DFT results

| compound | symmetry | system | theory | remark | result |
|---|---|---|---|---|---|
| Mn-Co-Fe compound MnCoFe2 | P4/mmm | +1.5% uniaxial strain along [001] | MEAM (force field) | - | energy relative to the unstrained structure 0.898 meV/atom; longitudinal stress in uniaxial tension (+) or compression (−) 1.583 GPa |
| ScPS4 | P-1 | -2.25% biaxial strain in the (001) plane | PET-OMAD-S+D3(BJ) (machine-learned potential) | - | energy relative to the unstrained structure 6.359 meV/atom; average of the two in-plane principal stresses (tension taken as positive) -2.373 GPa |
| SrGaTaO5 | C2/c | -0.75% uniaxial strain along [010] | PET-OMat-S (machine-learned potential) | - | energy relative to the unstrained structure 0.484 meV/atom; longitudinal stress in uniaxial tension (+) or compression (−) -1.451 GPa |
| NaAgBaFeV2O8 | P3m1 | +1% biaxial strain in the (0001) plane | GGA-PBEsol | - | energy relative to the unstrained structure 1.468 meV/atom; average of the two in-plane principal stresses (tension taken as positive) 2.040 GPa |
| Pt-Ni-Pb compound Pt2Ni3Pb4 | P3m1 | -2.25% biaxial strain in the (0001) plane, other dimensions held | r²SCAN | doubtful | energy relative to the unstrained structure 16.55 meV/atom |
| SnPb4Se5 | R-3m | -2.4% uniaxial strain along [1-100] | r²SCAN | - | energy relative to the unstrained structure 3.123 meV/atom; longitudinal stress in uniaxial tension (+) or compression (−) -1.392 GPa |
| C6H14N4O6 | P21/c | +3% biaxial strain in the (100) plane | r2SCAN+D3(BJ) | - | energy relative to the unstrained structure 1.032 meV/atom; average of the two in-plane principal stresses (tension taken as positive) 0.652 GPa |
| Au-In compound AuIn | Pnma | +2.4% uniaxial strain along [100] | r2SCAN+SOC | doubtful | energy relative to the unstrained structure 1.988 meV/atom |
| Ni-Cu compound Ni5Cu | P-6m2 | +1.5% biaxial strain in the (0001) plane, other dimensions held | DFT-LDA | - | energy relative to the unstrained structure 8.105 meV/atom; average of the two in-plane principal stresses (tension taken as positive) 7.725 GPa |
| titanium tungsten chromium nitride (TiW2CrN4) | P3m1 | -3.6% biaxial strain in the (0001) plane | CHGNet 0.3.0 (machine-learned potential) | - | energy relative to the unstrained structure 32.86 meV/atom; average of the two in-plane principal stresses (tension taken as positive) -17.21 GPa |
| cubic TiS2 | Fd-3m | +1.12% shear strain between [001] and [110] | r²SCAN | - | energy relative to the unstrained structure 0.287 meV/atom; shear component of the stress tensor 0.455 GPa |
| Hf2W7 | P-3m1 | -2% biaxial strain in the (0001) plane | PET-OMAD-S (machine-learned potential) | - | energy relative to the unstrained structure 14.12 meV/atom; average of the two in-plane principal stresses (tension taken as positive) -6.880 GPa |
| Ba2BiTaO6 | C2/m | +2% uniaxial strain along [100] | PET-MAD-S 1.6 (machine-learned potential) | - | energy relative to the unstrained structure 3.081 meV/atom; longitudinal stress in uniaxial tension (+) or compression (−) 3.120 GPa |
| brookite TiO2 | - | +1.12% shear strain between [001] and [010] | GGA-PBEsol | - | energy relative to the unstrained structure 0.358 meV/atom; shear component of the stress tensor 0.971 GPa |
| BeCu2PbSe4 | Ama2 | +4.5% shear strain between [010] and [001] | SevenNet-l3i5 (machine-learned potential) | - | energy relative to the unstrained structure 2.346 meV/atom; shear component of the stress tensor 0.723 GPa |
| nickel chromium tin oxide (NiCr2SnO6) | R3 | +0.75% biaxial strain in the (11-20) plane | rigid-ion Morse (force field) | - | energy relative to the unstrained structure 1.270 meV/atom; average of the two in-plane principal stresses (tension taken as positive) 2.563 GPa |